DFT results

Pb2ZnO3 (space group C2/m) was studied in HSE06@PBE, where its computed bandgap energy equals 3.06 eV.
Within PBE0@PBE, corundum-type In2O3 (space group #167) (biaxially strained by +3% in the (0001) plane, cell otherwise fixed) is found to have a computed bandgap energy of 2.86 eV. In experiments on unstrained In2O3 (corundum (α), R-3c), the optical gap is 3.7 eV.
InGaAl3As5 (space group #160) (biaxially strained by +1.5% in the (0001) plane, cell otherwise fixed) was studied in optB88-vdW (remark: doubtful: the gap is so narrow that the bands may be crossed or inverted), where its computed bandgap energy equals 0.12 eV.
Within HSE06@PBE, kyanite (Al2SiO5) (-1.5% [001] uniaxial strain) is found to have a computed bandgap energy of 7.83 eV. When unstrained Al2SiO5 (kyanite, P-1) is measured, the band gap is 9.4 eV (300 K, normal-incidence specular reflectance).
Within HSE06@PBE, SrAl4O7 (space group C2/c) (-1.2% uniaxial strain along [100]) is found to have a computed bandgap energy of 5.60 eV. Measurements on SrAl4O7 (C2/c) find an optical gap of 5.11 eV (powder, doped with 15% Dy3+, combustion synthesis, UV absorption).
LaAgOS (space group I-4m2) was studied in HSE06 hybrid DFT, where its computed bandgap energy equals 1.32 eV.
Within DFT (PBEsol), Co2Au3 (space group #166) (fixed Co2Cu3 cell) is found to have a computed bandgap energy of 0.00 eV.
Within DFT (PBE), BaCaTi2O6 (space group #123) (+2.25% [100] uniaxial strain) is found to have a computed bandgap energy of 1.78 eV.
Within HSE03, Na2MgPbO4 (space group #119) (at 3 gigapascals) is found to have a computed bandgap energy of 2.23 eV.
Within DFT-LDA, FeCoB2 (space group #11) (+1% [100] uniaxial strain) is found to have a computed bandgap energy of 0.00 eV.
A nanosheet of TiZr2S4Se2 was studied in DFT (PBE), where its computed bandgap energy equals 0.42 eV.
Within HSE06@PBE, Mo4Se5Te3 (space group #6) is found to have a computed bandgap energy of 1.15 eV.